Simulation summary

crystal & case & functional & remark & result \\
\hline
bare RuAl(110) surface & surface Ru atom (bonded to 6 Al and 4 Ru, and to S of the adsorbate; 0.1 Å above the adsorbate-free surface's top heavy atom; one of 2 alike) beside intact adsorbed BuSH, coverage 1.00 per nm² & RPBE ΔSCF on r²SCAN+rVV10 geometries & its lab check passed, but had no case like this; its calibration, in a metal, may not carry over; at best metastable, as a reacted form is lower & Fermi-referenced Ru 3d5/2 XPS binding energy calibrated to a single measured peak 278.91 eV \\
bare Ru(0001) & surface Ru atom (bonded to 9 Ru, and to C and O of the adsorbate; 0.1 Å above the adsorbate-free surface's top heavy atom) beside intact adsorbed MeCHO, coverage 0.99 per nm² & PBEsol ΔSCF on r²SCAN+rVV10 geometries & at best metastable, as a reacted form is lower & Fermi-referenced Ru 3d5/2 XPS binding energy calibrated to a single measured peak 279.82 eV; ΔE$_{B}$(Ru 3d5/2) relative to the substrate line -0.18 eV \\